DFT results

| crystal | case | theory | remark | Si 2p core-level shift relative to the same atom in the defect-free structure [eV] |
|---|---|---|---|---|
| SiO2 on Si(001) under 1.5% biaxial tension | Si atom (bonded to 1 O at 1.66 Å and 2 Si at 2.38 Å; 1.5 Å from the defect's centre; 0.9 Å into the Si from the interface) at an O vacancy (charge 0; 0.3 Å into the Si from the interface) in a stack | HSE06 ΔSCF | atoms' shifts narrowly missed their lab check; one small model of the interface; the frozen core made Si's shifts 12% too large in test molecules | -0.65 |